Formula; Case; Functional; Remark; (E_final − E_initial)/A [meV Å⁻²]; Δ[φ(vacuum above) − φ(vacuum below)] [V]; Shift of the PtSe2 conduction band minimum relative to that of the polar layer [eV]; Change in the average electrostatic potential at the PtSe2 atoms relative to that at the polar-layer atoms [V]
monolayer PtSe2 on a polar monolayer of α-In2Se3-type In2Te3; 2×2 on √3×√3 cells, rotated by 30°, the polar layer strained to fit, as the polar layer's dipole switches from away from PtSe2 to toward it; r2SCAN+rVV10; not checked against measurements; 0.85; 1.955; -1.026; 0.945